DFT results

nitrogen incorporated in place of oxygen in an amorphous InGaZnO₄ network quenched at 3 kelvin per picosecond (O site originally coordinated by Zn (1.98 Å) and three In (2.15, 2.17, 2.19 Å), EF at the CBM, referenced to ½N₂ and ½O₂) was studied in HSE06 (remark: a learned potential made the glass; not checked against measurements, and a related check on crystals missed; one site in one model), where its formation energy in charge state +1 equals 6.16 eV and its formation energy in charge state -1 equals 4.22 eV.

fcc Cu symmetric tilt Σ5 (210)/[001] GB with Au solute (one impurity atom per 0.86 nm²) was studied in PBEsol (remark: the same calculation in r2SCAN missed its lab check), where its energy change on moving the solute from a substitutional site in bulk Cu to the most stable segregation site equals -0.58 eV.

the breaking of the silicon-silicon bond in SiH₂(OH)-Si(SiH₃)₃ (a molecular model of silicon) by liquid water (3 additional explicit water molecules, pure water, direct pathway without an adduct) was studied in ωB97M-V/SMD//B3LYP-D4 (remark: this method missed its lab check), where its Eel(reactant complex) − Eel(separated reactants) equals -36.0 kJ mol⁻¹, its electronic energy of the first transition state relative to the separated reactants (Si-O forms, Si-Si breaks and H transfer) equals 42.6 kJ/mol, its electronic energy of the reaction intermediate (bond broken, new group bound to the centre) relative to the isolated reactants equals -4.3 kJ mol⁻¹, its electronic energy change from the isolated reactants to transition state 2 (hydrogen transfer) equals 3.4 kJ mol⁻¹ and its ΔEel(separated reactants → product complex) equals -117.5 kJ mol⁻¹.

Within scalar-relativistic Hartree-Fock, an isolated pair of neutral C and Ge atoms (lowest electronic state found, relative to the separate atoms) (remark: not checked against measurements) is found to have an energy relative to the separated atoms at R = 0.9 Å of 50.54 eV, an energy relative to the separated atoms at R = 1 Å of 31.90 eV, an energy relative to the separated atoms at R = 1.1 Å of 19.65 eV, an energy relative to the separated atoms at R = 1.2 Å of 11.44 eV, an energy relative to the separated atoms at R = 1.3 Å of 6.169 eV and an energy relative to the separated atoms at R = 1.4 Å of 2.429 eV.

Within r2SCAN+rVV10, the etch step ClF3(g) → ClF (on 3 Re) + F (on 1 Re) + F (on 3 Re) (ClF3 breaking its Cl-F bond) on bare Re(0001) (1.05 nm² cell) (remark: not checked against measurements; no saddle was found) is found to have an activation barrier relative to the initial state of 0.00 eV.

the reaction of SiF₃(CH(SiH₃)₂) with HF in water to yield SiF₄ and SiH₃(CH₂SiH₃) (1 mol dm⁻³ in pure water, undissociated forms, no explicit solvent) was studied in ωB97M-V/SMD//B3LYP-D4 (remark: checked against only a few measurements; the continuum hydrates HF too weakly), where its free energy of reaction ΔGr (T = 25 °C) equals -94.7 kJ mol⁻¹ and its electronic reaction energy ΔE equals -87.6 kJ mol⁻¹.

Within a mean-field microkinetic model on r2SCAN+rVV10//rev-vdW-DF2 (worse than guessing on published processes), thermal ALD of Al3Sc on Al/Sc-terminated Al3Sc(111) from ScCp2Cl, then AlCl3, then H2 (doses: 10 Pa for 2 s then 100 Pa for 10 s then 100 Pa for 10 s, with 5 s purges) (remark: this model missed its lab check; the model has no sink for the precursor's carbon, so any that stays limits growth; no growth of Al3Sc, with solid ScCl3 favoured; that may be false, as this functional puts deposition too far uphill) is found to have a net per-cycle Al growth at 100 °C of 0.00 atoms/nm², a net per-cycle Sc growth at 100 °C of 0.00 atoms/nm², a net per-cycle Al growth at 200 °C of 0.00 atoms/nm² and a net per-cycle Sc growth at 200 °C of 0.00 atoms/nm².

a neutral Ir atom interacting with a neutral Pb atom in vacuum (head-on approach along the lowest potential curve found, at the stated c.m. energy) was studied in scalar-relativistic CCSD(T) (remark: not checked against measurements), where its distance of closest approach r0 at E = 300 eV equals 1.052 angstrom.